Simulation summary

1. PtNbGe (Pnma, orthorhombic): r2SCAN meta-GGA compression modulus 204 GPa
2. Bi2GeS4 (R-3m, rhombohedral): LAK calculated offset of the lowest direct bandgap above the fundamental bandgap in the LAK meta-GGA 0.00 eV
3. Li3As (P6_3/mmc, hexagonal): r2SCAN meta-GGA compression modulus 37 GPa
4. SnPdS (P2_13, cubic): r²SCAN+rVV10 formation energy -0.57 eV atom⁻¹
5. Be15GaSn16P32 (P-4), (100) surface: r2SCAN meta-GGA surface energy 1.03 J m-2
6. Re6TlSe8Cl3 (P-1, triclinic): HSE06 hybrid DFT calculated energy band gap 2.12 eV
7. Mg3Si2 (P4/mbm), interstitial O: revTPSS (remark: sensitive to the k-mesh) binding energy for single-O insertion 4.20 eV
8. Cs3GeTe3 (C2/c), (010) surface: the study of adsorption in HSE06 (starting from r²SCAN+rVV10's structures) E_ads of CO (HSE06) -0.14 eV
9. Ni2TiSi (Fm-3m), (110) surface, no spin: r2SCAN meta-GGA WF 4.21 eV
10. Hf4ON (P2_1/c, monoclinic): r²SCAN+rVV10 shear modulus 120 GPa, E-modulus 299 GPa
11. TeSeO4 (Cc, monoclinic): r²SCAN+rVV10 formation energy -0.95 eV atom⁻¹
12. Hf14ZrVO32 (P1): r2SCAN meta-GGA (remark: the magnetic order is undecided) maximum local magnetic moment 0.81 μB, volume magnetization μ0M 0.02 T, energy by which FM order is favored over the best competing order 0.0 meV per magnetic atom
13. Al2CuMn (I4/mmm, tetragonal), (213) facet: r2SCAN meta-GGA surface energy 1.41 J m-2
14. Sc8ZrN6 (R-3), interstitial He: r2SCAN meta-GGA binding energy for single-He insertion -1.92 eV, lattice volume expansion due to a single helium interstitial 4.7 Å3, M_tot(host cell + one He atom) − M_tot(host cell) 0.00 μB
15. Gd5N (C2/m, monoclinic): r²SCAN+rVV10 formation energy -0.57 eV atom⁻¹
16. MgB12 (Fm-3m, cubic), (110) facet: r2SCAN meta-GGA (remark: perhaps lowered by a distortion) surface energy 2.99 J m-2
17. Zr2Ta3Ge4 (P21/c): r2SCAN meta-GGA mean atomic volume 17.4 Å³/atom
18. Cs2OHCl (P2_1/m, monoclinic): r²SCAN+rVV10 density ρ 3.87 g/cc, formation energy ΔEcp relative to the most competing phases 22 meV per atom, E_coh 3.40 eV atom⁻¹
19. InAgSiSe4 (I-4, tetragonal): r²SCAN+rVV10 mean atomic volume 25.4 Å³/atom
20. Mg3ZnTe4 (P-43m), (331) surface: r2SCAN meta-GGA surface energy 0.45 J m-2
21. NaCl-type PaN: r2SCAN meta-GGA net magnetic moment μ 0.00 μB per atom
22. ScHf2N2 (Immm): DFT (PBEsol) compression modulus 178 GPa
23. Nb15Mg32SbO72 (P3, trigonal): r2SCAN meta-GGA net magnetic moment μ 0.00 μB per atom
24. Al5Sr2Ba (P6_3/mmc, hexagonal): r2SCAN meta-GGA shear modulus 30 GPa, E-modulus 72 GPa